[r2SCAN+rVV10] NbTe3Zr [C2/m, no. 12]: unscreened plasma energy of free electrons = 1.86 eV, least unscreened plasma energy over polarisations = 0.91 eV, lowest plasmon = 18.48 eV, sunlight absorbed by an opaque piece = 56 %, daylight through a 10 nm film = 27 %, width of hyperbolic range = 0.06 eV
[r2SCAN+U shifted to the HSE06 gap] Fe2Mo3O12 [Pbcn, no. 60]: refractive index at 589 nm (along a) = 2.04, refractive index at 589 nm (along b) = 2.06, refractive index at 589 nm (along c) = 2.05
[r2SCAN meta-GGA] CeCu2P2Rb [P-3m1, no. 164]: band centre from the Fermi level (filled shells, Cu 3d) = -3.26 eV, electrons per atom (filled shells, P 3p) = 4.2, band centre from the Fermi level (filled shells, P 3p) = -3.01 eV
[HSE06 hybrid DFT] Rb2CdPu3O12 [P1]: calculated least direct gap = 2.40 eV